Computed values

compound & space group & case & theory & remark & result \\
\hline
monoclinic GaInSe2Te & Cm & -1.5% biaxial strain parallel to (001) & optPBE-vdW & - & average volume per atom 29.0 Å^3/atom \\
tetragonal SnAl2ZnN4 & I-42m & - & BEEF-vdW & doubtful & harmonic mean of the directional hole effective masses 0.441 m₀ \\
orthorhombic ZnCd3Te4 & Amm2 & uniaxial strain ∥ [100]: -3% & PBE0-1/3 & - & calculated smallest direct gap 2.647 eV; strain-induced change in total energy 4.580 meV per atom; uniaxial tensile stress (negative in compression) -1.470 GPa \\
monoclinic In4GeO8 & C2/m & - & MACE-MPA-0 (machine-learned potential) & - & enthalpy of formation -1.66 eV per atom \\